DFT results

ωB97M-V/C-PCM//B3LYP-D4 run on the aqueous cleavage of the Si-C bond of Si(OH)3-CH2SiH3 (a cluster model of SiC or SiCO) by HF2⁻, 3 further explicit waters, etchant at 1 mol/L, associative path (remark: this method missed its lab check; the change with temperature is unreliable) finished: log10 of the reaction rate per bond in 1/s from the Eyring equation at 80 °C with 1 M etchant = -9.7
CCSD(T)//PBE0-D3(BJ) run on gas-phase reaction Ti(NMe2)2(OH)2 → Ti(NMe2)2(OH) + OH (remark: not checked against measurements) finished: enthalpy of bond dissociation at 298 K = 476.7 kJ/mol
r2SCAN+rVV10 run on α-cristobalite SiO2(101) with 4.9 Si-H per nm², reaction BuSH → SBu* + H* (by S-H scission, opening one of the surface's Si-O bonds; BuSH = butanethiol), 1.63 nm² cell finished: q_B(reacting Si, TS) from Bader charge analysis = 3.11 e, q_B(reacting O, TS) from Bader charge analysis = -1.55 e, q_B(reacting S, TS) from Bader charge analysis = -0.64 e, q_B(reacting H, TS) from Bader charge analysis = 0.57 e
rev-vdW-DF2 run on adlayer of atomic Si on Si-terminated tetragonal WSi2(112), surface cell area 1.24 nm² (remark: at best metastable in rev-vdW-DF2) finished: work function of the adsorbate-covered surface at 19.3 per nm² = 4.40 eV, layer-averaged Bader charge of the adsorbates at a surface density of 19.3 nm⁻² = 0.00 e